Relaxed structures from a DFT study of Al on Si's site next to S on O's site in SiO2 (P3221)

They can include metastable forms, forms that only their symmetry keeps from distorting, and reference structures, such as a clean host or a free molecule. Many lattices were held, and may come from another functional. Learned potentials proposed many of the starting structures, and made any amorphous part.

A supercell with the defect (1 Al, 47 O, 1 S and 23 Si atoms, charge +3), relaxed in r2SCAN:
72
Lattice="0 -8.5203 -5.416 0 8.5203 -5.416 9.8384 0 -5.416" pbc="T T T"
O 8.161 0.519 -13.814
O 8.962 2.999 -13.423
O 6.252 -1.165 -13.331
Si 9.666 -4.239 -12.686
Si 7.147 -0.018 -12.656
Si 9.708 4.213 -12.704
O 8.834 5.45 -12.19
O 6.238 1.163 -12.045
O 9.016 -3.127 -11.761
O 8.068 -0.63 -11.483
O 5.587 3.638 -11.432
O 3.262 -0.507 -11.297
Si 8.667 6.513 -10.94
Si 3.813 -1.978 -10.764
Si 6.182 2.257 -10.842
Si 8.643 -1.913 -10.75
O 7.682 2.555 -10.306
O 7.703 -6.076 -10.22
O 5.253 -1.723 -10.12
O 2.857 2.704 -9.965
O 0.292 1.471 -9.913
O 7.538 6.028 -9.898
O 2.761 -2.517 -9.678
O 7.697 -2.513 -9.611
O 5.278 1.73 -9.609
Si 8.644 -6.663 -9.084
Si 8.631 2.086 -9.1
Si 6.17 6.219 -9.058
Si 1.307 -2.262 -9.041
Si 6.244 -2.253 -8.962
Si 3.864 2.025 -8.891
O 8.131 0.707 -8.433
O 0.871 -3.654 -8.316
O 5.753 -3.656 -8.349
O 3.264 0.641 -8.319
O 5.789 4.825 -8.346
O 3.771 -5.336 -7.91
O 1.332 -1.106 -7.917
O 8.669 3.226 -7.914
O 6.321 -1.148 -7.787
O 3.928 3.106 -7.681
Si 4.762 -4.263 -7.247
Si 2.237 0.042 -7.234
Si 7.239 0.058 -7.245
Si 4.854 4.304 -7.13
O 3.764 -3.11 -6.67
O 1.271 1.176 -6.614
O 6.277 1.162 -6.57
O 3.913 5.529 -6.608
O 8.3 -0.555 -6.154
S 0.442 -6.89 -6.053
O 0.805 -5.16 -6.09
O 0.861 3.71 -6.145
O 3.07 -0.609 -5.984
O 5.749 3.72 -5.919
Si 3.686 -2.001 -5.53
Si 1.3 2.301 -5.453
Si 6.197 2.263 -5.393
O 2.78 2.48 -4.852
O 0.256 6.657 -4.786
Al 1.841 -4.503 -4.635
O 4.975 -1.831 -4.636
O 0.181 -1.445 -4.584
O 2.455 -2.745 -4.548
O 5.211 1.733 -4.215
O 0.304 1.91 -4.234
Si 1.203 -2.116 -3.595
Si 3.744 2.068 -3.64
O 0.806 -3.72 -3.218
O 3.081 0.768 -2.876
O 1.521 -1.22 -2.313
Si 2.415 -0.016 -1.694

A supercell with the defect (1 Al, 47 O, 1 S and 23 Si atoms, charge +3), relaxed in HSE06:
72
Lattice="0 -8.5203 -5.416 0 8.5203 -5.416 9.8384 0 -5.416" pbc="T T T"
O 8.184 0.528 -13.805
O 6.261 -1.14 -13.356
O 8.951 3.01 -13.425
Si 9.681 -4.243 -12.678
Si 7.167 -0.018 -12.662
Si 9.707 4.209 -12.702
O 8.845 5.448 -12.188
O 6.267 1.155 -12.033
O 9.04 -3.152 -11.729
O 8.079 -0.662 -11.506
O 5.596 3.623 -11.445
O 3.258 -0.512 -11.304
Si 8.658 6.51 -10.944
Si 3.807 -1.98 -10.763
Si 6.19 2.252 -10.842
Si 8.638 -1.93 -10.746
O 7.678 2.564 -10.29
O 7.691 -6.083 -10.209
O 5.229 -1.711 -10.096
O 2.86 2.71 -9.959
O 0.29 1.506 -9.912
O 7.509 6.034 -9.927
O 2.739 -2.523 -9.701
O 7.672 -2.521 -9.628
O 5.275 1.731 -9.619
Si 8.649 -6.655 -9.084
Si 8.634 2.091 -9.096
Si 6.165 6.228 -9.059
Si 1.301 -2.258 -9.041
Si 6.235 -2.245 -8.958
Si 3.873 2.037 -8.892
O 8.134 0.72 -8.423
O 0.885 -3.639 -8.291
O 5.75 -3.641 -8.337
O 3.277 0.661 -8.305
O 5.82 4.842 -8.322
O 3.781 -5.329 -7.921
O 1.348 -1.089 -7.938
O 8.689 3.233 -7.917
O 6.334 -1.14 -7.792
O 3.947 3.126 -7.697
Si 4.768 -4.265 -7.244
Si 2.249 0.045 -7.238
Si 7.25 0.059 -7.243
Si 4.873 4.309 -7.126
O 3.769 -3.126 -6.655
O 1.281 1.167 -6.607
O 6.285 1.151 -6.559
O 3.935 5.531 -6.601
O 8.309 -0.561 -6.163
O 0.859 3.697 -6.152
O 0.818 -5.181 -6.094
S 0.458 -6.872 -6.047
O 3.071 -0.625 -5.995
O 5.751 3.706 -5.918
Si 3.675 -2.013 -5.526
Si 1.296 2.295 -5.454
Si 6.194 2.252 -5.389
O 2.768 2.484 -4.847
O 0.23 6.644 -4.766
Al 1.837 -4.511 -4.627
O 2.431 -2.749 -4.561
O 4.941 -1.846 -4.608
O 0.156 -1.453 -4.558
O 5.195 1.725 -4.225
O 0.296 1.906 -4.245
Si 1.194 -2.125 -3.594
Si 3.739 2.076 -3.644
O 0.808 -3.724 -3.211
O 3.068 0.79 -2.868
O 1.536 -1.223 -2.326
Si 2.427 -0.029 -1.706

A supercell with the defect (1 Al, 47 O, 1 S and 23 Si atoms, charge +3), relaxed in PBEsol:
72
Lattice="0 -8.5203 -5.416 0 8.5203 -5.416 9.8384 0 -5.416" pbc="T T T"
O 8.152 0.493 -13.836
O 8.947 2.985 -13.416
O 6.237 -1.183 -13.303
Si 9.67 -4.243 -12.695
Si 7.14 -0.018 -12.652
Si 9.697 4.21 -12.702
O 8.82 5.464 -12.207
O 6.225 1.179 -12.059
O 9.038 -3.115 -11.765
O 8.075 -0.607 -11.468
O 5.59 3.667 -11.423
O 3.249 -0.468 -11.268
Si 8.683 6.525 -10.941
Si 3.822 -1.951 -10.77
Si 6.186 2.272 -10.845
Si 8.656 -1.904 -10.743
O 7.702 2.574 -10.329
O 7.705 -6.067 -10.246
O 5.279 -1.687 -10.14
O 2.851 2.665 -10.008
O 0.293 1.451 -9.926
O 7.569 6.028 -9.877
O 2.796 -2.527 -9.663
O 7.714 -2.532 -9.604
O 5.299 1.736 -9.592
Si 8.633 -6.672 -9.095
Si 8.63 2.084 -9.103
Si 6.181 6.213 -9.054
Si 1.326 -2.268 -9.046
Si 6.246 -2.258 -8.969
Si 3.861 2.023 -8.899
O 5.729 -3.674 -8.385
O 8.118 0.693 -8.45
O 5.795 4.801 -8.362
O 0.879 -3.678 -8.344
O 3.28 0.626 -8.315
O 3.745 -5.357 -7.883
O 1.327 -1.118 -7.902
O 8.648 3.219 -7.9
O 6.319 -1.177 -7.759
O 3.874 3.133 -7.701
Si 4.746 -4.262 -7.252
Si 2.236 0.042 -7.228
Si 7.23 0.056 -7.243
Si 4.833 4.314 -7.14
O 3.737 -3.103 -6.683
O 1.253 1.185 -6.63
O 6.245 1.157 -6.58
O 3.907 5.565 -6.633
S 0.413 -6.902 -6.071
O 0.806 -5.178 -6.102
O 8.316 -0.524 -6.142
O 0.852 3.727 -6.126
O 3.063 -0.59 -5.954
O 5.715 3.722 -5.912
Si 3.691 -1.995 -5.525
Si 1.301 2.303 -5.45
Si 6.178 2.26 -5.392
O 2.796 2.487 -4.869
O 0.291 6.672 -4.809
O 5.005 -1.817 -4.655
Al 1.851 -4.514 -4.636
O 0.199 -1.421 -4.579
O 2.475 -2.752 -4.523
O 5.216 1.713 -4.19
O 0.319 1.9 -4.212
Si 1.208 -2.116 -3.575
Si 3.733 2.052 -3.631
O 0.802 -3.734 -3.223
O 3.039 0.749 -2.887
O 1.495 -1.237 -2.265
Si 2.363 0.012 -1.659

A supercell with the defect (1 Al, 47 O, 1 S and 23 Si atoms, charge +3), relaxed in RPBE:
72
Lattice="0 -8.5203 -5.416 0 8.5203 -5.416 9.8384 0 -5.416" pbc="T T T"
O 8.135 0.48 -13.858
O 8.932 2.974 -13.397
O 6.231 -1.212 -13.267
Si 9.634 -4.235 -12.711
Si 7.131 -0.017 -12.651
Si 9.689 4.206 -12.69
O 8.79 5.45 -12.197
O 6.196 1.184 -12.08
O 8.954 -3.098 -11.82
O 8.081 -0.564 -11.45
O 5.619 3.687 -11.412
O 3.246 -0.46 -11.266
Si 6.196 2.271 -10.85
Si 8.674 6.514 -10.923
Si 3.812 -1.957 -10.776
Si 8.65 -1.891 -10.758
O 7.729 2.546 -10.352
O 7.716 -6.044 -10.254
O 5.289 -1.704 -10.179
O 2.887 2.679 -10.033
O 0.314 1.445 -9.913
O 7.611 5.983 -9.814
O 2.803 -2.526 -9.642
O 7.73 -2.514 -9.588
O 5.32 1.725 -9.584
Si 8.631 -6.673 -9.096
Si 8.635 2.055 -9.103
Si 1.318 -2.265 -9.045
Si 6.24 -2.263 -8.98
Si 6.191 6.201 -9.044
Si 3.867 2.009 -8.907
O 0.855 -3.687 -8.365
O 5.732 -3.692 -8.4
O 3.267 0.601 -8.353
O 8.12 0.658 -8.448
O 5.744 4.783 -8.39
O 1.303 -1.128 -7.879
O 8.619 3.206 -7.906
O 3.744 -5.372 -7.849
O 6.26 -1.172 -7.769
O 3.852 3.097 -7.68
Si 4.755 -4.262 -7.244
Si 2.233 0.041 -7.232
Si 7.198 0.045 -7.243
Si 4.803 4.304 -7.142
O 3.743 -3.095 -6.675
O 1.256 1.196 -6.633
O 6.224 1.175 -6.595
O 3.855 5.553 -6.646
S 0.441 -6.892 -6.068
O 0.804 -5.144 -6.099
O 8.252 -0.545 -6.114
O 0.849 3.738 -6.104
O 3.088 -0.567 -5.956
O 5.713 3.747 -5.911
Si 3.725 -1.972 -5.523
Si 1.308 2.306 -5.438
Si 6.182 2.276 -5.398
O 2.809 2.512 -4.86
O 0.304 6.696 -4.829
O 5.066 -1.775 -4.689
Al 1.882 -4.498 -4.634
O 0.231 -1.442 -4.631
O 2.524 -2.733 -4.482
O 5.233 1.716 -4.183
O 0.339 1.872 -4.19
Si 1.213 -2.108 -3.575
Si 3.745 2.054 -3.623
O 0.807 -3.732 -3.217
O 3.059 0.723 -2.907
O 1.446 -1.209 -2.259
Si 2.364 0.017 -1.666
